{"formula": "Cs1 P3 Pa2", "sg": "P-3m1, no. 164", "xc": "r2SCAN meta-GGA", "total magnetic moment per atom [μB/atom]": 0.00}
{"formula": "Ba4Ga2HfTeO12", "sg": "C2/m", "xc": "r2SCAN meta-GGA", "total magnetic moment per atom [μB/atom]": 0.00}
{"formula": "Mo1 Si1 Tb1", "sg": "Pmmn, no. 59", "xc": "r2SCAN meta-GGA", "remark": "4f moments left out; the magnetic order is undecided", "total magnetic moment per atom [μB/atom]": 0.17}
{"formula": "Al22 O40 Zn7", "sg": "P1, no. 1", "xc": "r2SCAN meta-GGA", "total magnetic moment per atom [μB/atom]": 0.00}
{"formula": "Al7 Hf2 Ta4", "sg": "R-3m, no. 166", "xc": "r2SCAN meta-GGA", "remark": "the magnetic order is undecided", "total magnetic moment per atom [μB/atom]": 0.04}
{"formula": "Hf15MoC16", "sg": "R-3m", "xc": "r2SCAN meta-GGA", "total magnetic moment per atom [μB/atom]": 0.00}
{"formula": "Ag1 Ca1 K1 O4 Sn1", "sg": "P21/c, no. 14", "xc": "r2SCAN+rVV10", "total magnetic moment per atom [μB/atom]": 0.00}
{"formula": "Cd2 Ti1", "sg": "P-3m1, no. 164", "xc": "DFT (PBEsol)", "total magnetic moment per atom [μB/atom]": 0.00}
{"formula": "Cr1 F16 La16 Ni7 O24", "sg": "P-1, no. 2", "xc": "r2SCAN+U", "remark": "the magnetic order is undecided", "total magnetic moment per atom [μB/atom]": 0.09}
{"formula": "As3 S6 Sc7", "sg": "P-31m, no. 162", "xc": "r2SCAN meta-GGA", "total magnetic moment per atom [μB/atom]": 0.00}
{"formula": "F24 K6 Rb8 Si4 Te3", "sg": "R-3m, no. 166", "xc": "r2SCAN meta-GGA", "total magnetic moment per atom [μB/atom]": 0.00}
{"formula": "Cd9(OH)2I2Cl4F10", "sg": "P-3m1", "xc": "HSE06+D3", "total magnetic moment per atom [μB/atom]": 0.00}